DFT results

At the r2SCAN level, GaBAs2 in R3m, No. 160 (under uniaxial strain of +1.5% in the [0001] direction) shows a strain energy Es of 2.731 meV atom⁻¹ and a uniaxial stress (tension positive) of 3.221 GPa. At the MACE-MPA-0 (machine-learned potential) level, D022 TiAl3 (under uniaxial strain of +2% in the [110] direction) shows a strain energy Es of 5.080 meV atom⁻¹ and a uniaxial stress (tension positive) of 5.057 GPa. According to Stillinger-Weber (force field), 2H-ZnS ((0001) biaxial strain, ε = -2%) has a strain energy Es of 6.689 meV atom⁻¹ and a mean in-plane stress (negative in compression) of -3.109 GPa. At the PET-OMAD-S (machine-learned potential) level, alpha-GeTe in R3m (-2% biaxial strain in the (0001) plane) shows a strain energy Es of 4.809 meV atom⁻¹ and a mean in-plane stress (negative in compression) of -1.507 GPa. According to PET-OMAD-S (machine-learned potential), scandium indium nitride (Sc2InN3) in I4/mmm, No. 139 (under uniaxial strain of +2.4% in the [001] direction) has a strain energy Es of 4.555 meV atom⁻¹ and a uniaxial stress (tension positive) of 5.072 GPa. At the LDA level, SiC in P-6m2, No. 187 (-1.5% biaxial (0001) strain at constant perpendicular cell length) shows a strain energy Es of 14.50 meV atom⁻¹ and a mean in-plane stress (negative in compression) of -12.08 GPa. According to GFN1-xTB (tight binding), fluorite-type CoSi2 in Fm-3m, No. 225 (under uniaxial strain of -0.75% in the [001] direction) has a strain energy Es of 0.238 meV atom⁻¹ and a uniaxial stress (tension positive) of -0.779 GPa. According to MACE-MPA-0 (machine-learned potential), B2AsSb in R3m (+1.5% uniaxial strain along [0001]) has a strain energy Es of 2.084 meV atom⁻¹ and a uniaxial stress (tension positive) of 2.764 GPa. At the PET-OMAD-S (machine-learned potential) level, Mg3NF3 in Pm-3m, No. 221 ((111) biaxial strain, ε = +1.2%) shows a strain energy Es of 2.386 meV atom⁻¹ and a mean in-plane stress (negative in compression) of 2.935 GPa. According to PBEsol, zinc-blende BeSe in F-43m (+2.4% uniaxial strain along [110], other dimensions held) has a strain energy Es of 4.188 meV atom⁻¹ and a uniaxial stress (tension positive) of 3.580 GPa. At the optB88-vdW level, C in R-3m, No. 166 (-4.5% biaxial (0001) strain at constant perpendicular cell length) shows a strain energy Es of 152.7 meV atom⁻¹ and a mean in-plane stress (negative in compression) of -66.70 GPa. According to PET-MAD-S 1.6 (machine-learned potential), CaCN2 in R-3m (+0.75% biaxial strain in the (0001) plane) has a strain energy Es of 0.491 meV atom⁻¹ and a mean in-plane stress (negative in compression) of 0.691 GPa. At the PBE level, zinc-blende ZnSe in F-43m (+2% biaxial strain in the (111) plane) shows a strain energy Es of 6.630 meV atom⁻¹ and a mean in-plane stress (negative in compression) of 2.209 GPa. At the PET-OMat-S (machine-learned potential) level, α-AlF3 ((0001) biaxial strain, ε = -1.5%) shows a strain energy Es of 0.994 meV atom⁻¹ and a mean in-plane stress (negative in compression) of -0.931 GPa. At the PBE level, ScInN2 in P3m1 (+1.2% biaxial strain in the (0001) plane) shows a strain energy Es of 2.769 meV atom⁻¹ and a mean in-plane stress (negative in compression) of 2.406 GPa. At the rigid-ion Morse (force field) level, rhombohedral BaTiO3 in R3m, No. 160 ((0001) biaxial strain, ε = +1%) (remark: doubtful) shows a strain energy Es of 2.912 meV atom⁻¹ and a mean in-plane stress (negative in compression) of 3.590 GPa. According to GFN1-xTB (tight binding), zinc-blende BP in F-43m, No. 216 ((001) biaxial strain, ε = -3%) has a strain energy Es of 24.36 meV atom⁻¹ and a mean in-plane stress (negative in compression) of -11.37 GPa. According to LDA, cooperite (PtS) (under uniaxial strain of -1.5% in the [001] direction) has a strain energy Es of 2.410 meV atom⁻¹ and a uniaxial stress (tension positive) of -2.912 GPa. At the WC level, cubic SrF2 in Fm-3m, No. 225 (+1.5% biaxial (110) strain at constant perpendicular cell length) shows a strain energy Es of 3.499 meV atom⁻¹ and a mean in-plane stress (negative in compression) of 2.334 GPa. According to PET-MAD-S 1.6 (machine-learned potential), Mo in Im-3m (+3% uniaxial strain along [111], other dimensions held) has a strain energy Es of 12.75 meV atom⁻¹ and a uniaxial stress (tension positive) of 8.450 GPa. According to PET-OMAD-S (machine-learned potential), gallium aluminum arsenide (GaAlAs2) in P3m1, No. 156 (under uniaxial strain of +2.4% in the [0001] direction) has a strain energy Es of 5.249 meV atom⁻¹ and a uniaxial stress (tension positive) of 3.025 GPa. According to PET-OMat-S (machine-learned potential), cubic perovskite LiBaF3 (under uniaxial strain of +3% in the [001] direction) has a strain energy Es of 3.240 meV atom⁻¹ and a uniaxial stress (tension positive) of 2.598 GPa. According to PBEsol, aluminum nitride (AlN) (+2.4% biaxial (0001) strain at constant perpendicular cell length) has a strain energy Es of 17.52 meV atom⁻¹ and a mean in-plane stress (negative in compression) of 11.17 GPa. According to optB88-vdW, GaBP2 in P-4m2, No. 115 (-1.5% biaxial (001) strain at constant perpendicular cell length) has a strain energy Es of 5.914 meV atom⁻¹ and a mean in-plane stress (negative in compression) of -4.035 GPa.